Calculated properties

[transition-state theory with Eckart tunneling on ωB97M-V//ωB97X-D3(BJ)] gas-phase addition reaction Rh[MeC(NMe)2](CO)2 + GeH4 → RhH[MeC(NMe)2](GeH3)(CO)2, Me-amd: N,N'-dimethylacetamidinate (remark: this method missed its lab check on rates; may be far slower at low pressure): log₁₀ reaction probability per collision (100 °C, high-pressure limit) = -10.1, log₁₀ reaction probability per collision (200 °C, high-pressure limit) = -8.9, log₁₀ reaction probability per collision (300 °C, high-pressure limit) = -8.1, log₁₀ reaction probability per collision (400 °C, high-pressure limit) = -7.5
[optB86b-vdW on r2SCAN geometries] Pd2Si [P-62m], Li-on-Si substitution, most favorable crystallographically distinct site (remark: not checked against measurements): solution energy of Li relative to bulk Li and bulk Si = 0.77 eV
[HSE06-D3(BJ)//r2SCAN+rVV10 with a ωB97M-V cluster correction] Si(100)-(2×1) slab fully H-capped at the dimers, one H per dimer atom, etch step (*Si)2(*SiH)SiCl + Cl(g) → (*Si)(*SiH)SiCl2 + *Si• (Cl• breaking the Si-Si back bond), surface unit cell of 1.18 nm² (remark: not checked against measurements; without the halogen atom's spin-orbit coupling): reaction energy referenced to the separated reactants = -1.57 eV
[RPBE//rev-vdW-DF2] the reaction CH3CH(CH3)OH* → CH3CH(CH3)O* + H* on Si/Ti-terminated Ti5Si3(0001) (remark: the program warned about an electronic state; the saddle is mainly another motion than the bond's breaking): activation energy from the adsorbed reactant = 0.47 eV, transition-state level on the energy profile, with the gas-phase reactant as zero = -0.03 eV
[PBEsol ΔSCF on r2SCAN+rVV10 geometries] hydroxylated w-ZnO(0001) with a bridging OH coverage of 5.6 nm⁻², surface Zn atom (bonded to 4 O; 1.3 Å below the adsorbate-free surface's top heavy atom) beside intact adsorbed iPrOH, coverage = 0.92/nm2 (remark: the slab has an unscreened polarization field; the slab's own field lowers the top's lines by roughly 0.2 eV against the substrate's; at best metastable, as a reacted form is lower; a bond of the surface opens): binding energy offset of the zinc 2p3/2 photoemission peak from the substrate's own peak = 0.57 eV
[PBEsol on rescaled r2SCAN geometries] NiSi [Pnma], free-standing 1.28 nm thick (100) film, conduction along [010] at 300 K, slab of 20 atomic layers cleaved to leave Si 0.87 Å above the underlying Ni plane on each face, ordered array of 5.4 Cl adatoms per nm² on the upper face (remark: not checked against measurements): ballistic conductance normalised to width = 8.04 G₀/nm, conductance per unit cross-section in the ballistic limit = 0.488 ×10¹⁵ S/m², ballistic conductance per area normalized to the bulk value = 0.846, σ/σ_bulk (same constant τ) = 0.540, ballistic conductance ratio G/G_clean (same crystallographic direction) = 0.919
[one-shot HSE06 on r2SCAN+rVV10 orbitals and geometries] m-HfO2 (011) slab in vacuum (P21/c, 8 cation layers), H2O uptake: 5 per 37 Å² per face (remark: not checked against measurements; some molecules are loosely bound and turn easily; sensitive to the arrangement of H): IP − IP_bare (each from the bulk valence band edge and averaged over both faces) = -0.59 eV
[DFT-PBEsol] O_1 on Rh(111): nearest-neighbour distance to Rh at the saddle point for the most facile hop = 1.91 angstrom, transition-state height above the clean surface's topmost atom, for the lowest-barrier hop = 1.42 angstrom, Bader charge at the transition state of the lowest-barrier hop = -0.71 e, size of the adatom's Hirshfeld spin moment at the activated state of the easiest hop = 0.00 μ_B
[optB88-vdW on rev-vdW-DF2 geometries] bare β-Ga2O3(010), ordered monolayer of the carboxylic acid C9H18O2 (R-COOH → RCOO* + H*, R = octyl, H* on a surface anion) (remark: this kind of calculation missed its lab check): grafting density giving the lowest per-molecule energy (of 1.46, 2.91 and 4.37) = 1.46 molecules/nm²
[rev-vdW-DF2//r2SCAN+rVV10] H-covered Ge(110) surface, apart from the reacting sites, reaction AsH2* + H* → AsH* + H2(g) (elimination from an adsorbed fragment; the group's H leaves with the other site's H) at two bonded surface atoms (Ge-AsH2 and Ge-H), surface cell area 1.36 nm² (remark: not checked against measurements): Ea = 1.44 eV, effective energy barrier including the desorption step (largest climb from any state to any later state) = 1.55 eV
[DFT-r2SCAN] NbB2 [P6/mmm], Sn-on-B substitution: QTAIM atomic charge q(Sn) = -0.28 e, local magnetic moment on Sn = 0 μ_B, relaxation volume = 20.4 Å³, d_min(Sn-B) = 2.09 angstrom, d_min(Sn-Nb) = 2.65 angstrom
[ωB97M-V/SMD//B3LYP-D4] wet-etch step in which aqueous NH2O⁻ breaks the Si-H bond of the silicon model cluster SiH2(SiH3)-H, 3 additional explicit water molecules, 1 M etchant, associative mechanism (remark: this method missed its lab check): Gibbs free energy barrier at 25 °C (largest rise from the reactants or any preceding minimum) = 67.2 kJ/mol, log10(k_Eyring/s⁻¹) per bond at 25 °C with 1 mol/L etchant = 1.0, decimal logarithm of the second-order Eyring rate coefficient per bond in dm³ mol⁻¹ s⁻¹ at 25 °C and infinite dilution = 1.0